Simulation summary

PBEsol on r²SCAN geometries gives the recoil ejection of SiF2 from the surface of siloxane-bridged (0001) face of α-quartz SiO2, starting bare, with an added HF loading of 4.9 per nm² (center-of-mass impulse on SiF2 along the outward normal, with its Si atom 1.34 Å below the highest atom and 2 Si-O bonds to the substrate, cell area 1.44 nm², T = 0 K) (remark: not checked against measurements) an energy cost of removing a neutral SiF2 group with both fragment and surface held rigid of 10.41 eV.
RPBE on r²SCAN geometries predicts that the recoil ejection of Br from the surface of HBr/Ge(100) at a coverage of 0.8 HBr per nm² (starting from the clean p(2×2) buckled-dimer surface) (outermost Br atom with 1 Br-Ge bond to the surface, recoil along the outward surface normal, 1.28 nm² cell, 0 K) (remark: the same calculation in r2SCAN missed its lab check on differences between elements' cohesive energies) has a frozen-geometry removal energy E_rem of neutral Br of 2.99 eV.
RPBE on r²SCAN geometries predicts that the recoil ejection of F from the surface of fluorinated α-phase Al2O3(0001), 15.3 bridging fluorine atoms per square nanometre (kicked atom F, the highest in the slab, with 2 F-Al bonds to the surface, launched at 25° to the outward surface normal, azimuth random among open directions, cell area 1.37 nm², 0 K) (remark: not checked against measurements) has a frozen-geometry removal energy E_rem of neutral F of 7.18 eV.
r²SCAN+rVV10 on r²SCAN geometries predicts that the recoil ejection of Ga(OH) from the surface of GaN(10-10), with one OH on each top Ga and one H on each top N (kick along the outward normal to the group Ga(OH) as a whole, which has 3 Ga-N bonds to the surface and whose Ga lies 2.15 Å below the highest atom, 0.99 nm² cell at 0 K) (remark: not checked against measurements) has an energy cost of removing a neutral Ga(OH) group with both fragment and surface held rigid of 7.71 eV.
HSE06 on r²SCAN geometries predicts that the recoil ejection of HfS from the surface of monoclinic HfO2 (-111) surface, originally unterminated, in which S replaces O at 3.1 per square nanometre (kick along the outward surface normal applied to HfS as a unit, bridging ligands included, 4 Hf-O, 1 Hf-S and 1 S-Hf surface bonds, Hf 1.48 Å beneath the topmost atom, 1.31 nm² supercell, T = 0 K) (remark: not checked against measurements) has an energy cost of removing a neutral HfS group with both fragment and surface held rigid of 17.69 eV.
PBEsol on r²SCAN geometries gives the recoil ejection of O from the surface of clean wurtzite ZnO(10-10) surface (kicked atom O, the highest in the slab, with 3 O-Zn bonds to the surface, launched at 50° to the outward surface normal, azimuth random among open directions, cell area 1.34 nm², 0 K) (remark: not checked against measurements) a frozen-geometry removal energy E_rem of neutral O of 6.48 eV.
r²SCAN+rVV10 on r²SCAN geometries predicts that the recoil ejection of Mo from the surface of initially bare Mo(100), then modified (added N: 10.1 per nm²) (kick along the outward normal to the Mo atom, which has 9 Mo-Mo and 4 Mo-N bonds to the surface and lies 0.25 Å below the highest atom, 0.79 nm² cell at 0 K) (remark: the same calculation in r2SCAN missed its lab check on differences between elements' cohesive energies) has a frozen-geometry removal energy E_rem of neutral Mo of 8.02 eV.
PBEsol on r²SCAN geometries predicts that the recoil ejection of AlF from the surface of F/Al(110) at a coverage of 1.1 atoms/nm² (COM kick to AlF along the outward normal, 7 Al-Al bonds to slab, group's Al at depth 1.68 Å from topmost atom, A_cell = 0.90 nm², T = 0 K) (remark: the same calculation in r2SCAN missed its lab check on differences between elements' cohesive energies) has an energy cost of removing a neutral AlF group with both fragment and surface held rigid of 2.33 eV.
DFT-r2SCAN predicts that the recoil ejection of TiCl3 from the surface of surface obtained by adding 16.8 Cl atoms per nm² to the bare (100) face of TiN (center-of-mass impulse on TiCl3 along the outward normal, with its Ti atom 1.69 Å below the highest atom and 3 Ti-Cl bonds to the substrate, cell area 0.71 nm², T = 0 K) (remark: not checked against measurements) has an energy cost of removing a neutral TiCl3 group with both fragment and surface held rigid of 2.85 eV.
r²SCAN+rVV10 on r²SCAN geometries gives the recoil ejection of H from the surface of H-terminated Si(111) with an additional 6.9 H per nm² (outermost H atom with 1 H-Si bond to the surface, recoil along the outward surface normal, 1.15 nm² cell, 0 K) (remark: the same calculation in r2SCAN missed its lab check on differences between elements' cohesive energies) a frozen-geometry removal energy E_rem of neutral H of 3.83 eV.
DFT-r2SCAN gives the recoil ejection of Si from the surface of 4H-SiC(000-1):H, one H per outermost C atom (Si sitting 1.70 Å below the top atom, 4-fold coordinated to substrate C, kicked straight out along the normal, lateral cell area 0.98 nm², 0 K) (remark: not checked against measurements) a frozen-geometry removal energy E_rem of neutral Si of 13.21 eV.
RPBE on r²SCAN geometries predicts that the recoil ejection of S from the surface of initially bare Cu(111), then modified (added S: 6.1 per nm²) (kick along the outward normal to the S atom, which has 3 S-Cu bonds to the surface and is outermost, 0.66 nm² cell at 0 K) (remark: the same calculation in r2SCAN missed its lab check on differences between elements' cohesive energies) has a frozen-geometry removal energy E_rem of neutral S of 3.65 eV.
r²SCAN+rVV10 on r²SCAN geometries gives the recoil ejection of NH from the surface of β-Si3N4(0001) with 6.0 F and 6.0 NH per nm² (kick 25° from the outward normal at a random open azimuth to the group NH as a whole, which has 2 N-Si bonds to the surface and whose N lies 1.32 Å below the highest atom, 1.50 nm² cell at 0 K) (remark: not checked against measurements) an energy cost of removing a neutral NH group with both fragment and surface held rigid of 7.74 eV.
PBEsol on r²SCAN geometries gives the recoil ejection of O from the surface of bare monoclinic ZrO2(-111) (kick 50° from the outward normal at a random open azimuth to the O atom, which has 2 O-Zr bonds to the surface and is outermost, 1.33 nm² cell at 0 K) (remark: not checked against measurements) a frozen-geometry removal energy E_rem of neutral O of 9.85 eV.
PBEsol on r²SCAN geometries predicts that the recoil ejection of GaCl from the surface of initially bare GaAs(110), then modified (added Cl: 1.5 per nm²) (kick along the outward normal to the group GaCl as a whole, which has 3 Ga-As bonds to the surface and whose Ga lies 1.79 Å below the highest atom, 1.35 nm² cell at 0 K) (remark: not checked against measurements) has an energy cost of removing a neutral GaCl group with both fragment and surface held rigid of 3.58 eV.
r²SCAN+rVV10 on r²SCAN geometries gives the recoil ejection of MoF6S2 from the surface of monolayer of MoS2, then modified (added F: 5.7 per nm²) (kick along the outward normal to the group MoF6S2 as a whole, which has 1 Mo-S bond to the surface and whose Mo lies 2.59 Å below the highest atom, 1.40 nm² cell at 0 K) (remark: not checked against measurements) an energy cost of removing a neutral MoF6S2 group with both fragment and surface held rigid of 1.23 eV.
DFT-r2SCAN gives the recoil ejection of O from the surface of O/W(110) at a coverage of 14.2 atoms/nm² (outermost surface O, 3-fold coordinated to W, kicked straight out along the normal, lateral cell area 0.85 nm², 0 K) (remark: this method missed its lab check on differences between elements' cohesive energies) a frozen-geometry removal energy E_rem of neutral O of 6.76 eV.
HSE06 on r²SCAN geometries predicts that the recoil ejection of InF from the surface of fluorinated bixbyite In2O3(111), with 3.4 bridging F per nm² (kick along the outward normal to the group InF as a whole with ligands that it shared with its neighbours, which has 3 In-O, 2 In-F and 2 F-In bonds to the surface and whose In lies 1.50 Å below the highest atom, 1.78 nm² cell at 0 K) (remark: not checked against measurements) has an energy cost of removing a neutral InF group with both fragment and surface held rigid of 9.91 eV.
DFT-r2SCAN predicts that the recoil ejection of Cl from the surface of Cl/Pt(111) at a coverage of 1.2 atoms/nm² (outermost surface Cl, 3-fold coordinated to Pt, kicked straight out along the normal, lateral cell area 0.80 nm², 0 K) (remark: this method missed its lab check on differences between elements' cohesive energies; r2SCAN probably overstates the slab's magnetism) has a frozen-geometry removal energy E_rem of neutral Cl of 2.93 eV.
RPBE on r²SCAN geometries gives the recoil ejection of Al from the surface of AlN(10-10) with F on all top-layer Al sites and H on all top-layer N sites, one atom per site (Al sitting 2.45 Å below the top atom, 4-fold coordinated to substrate N, kicked straight out along the normal, lateral cell area 0.93 nm², 0 K) (remark: not checked against measurements) a frozen-geometry removal energy E_rem of neutral Al of 12.68 eV.
RPBE on r²SCAN geometries predicts that the recoil ejection of OH from the surface of hydroxylated MgO(111), with 13.1 bridging OH per nm² (center-of-mass impulse on OH along the outward normal, with its O atom 0.96 Å below the highest atom and 3 O-Mg bonds to the substrate, cell area 0.91 nm², T = 0 K) (remark: not checked against measurements) has an energy cost of removing a neutral OH group with both fragment and surface held rigid of 5.23 eV.